First-principles data

| formula | space group | theory | E_form [eV atom⁻¹] |
|---|---|---|---|
| CaVB4 | P6/mmm | r²SCAN | -0.52 |